The rearranged defect that replaces one Al with Cl in ReAl₆ (Cmcm) was studied in r2SCAN, where its distance from the Cl defect atom to the nearest Al site of the perfect lattice equals 1.12 angstrom.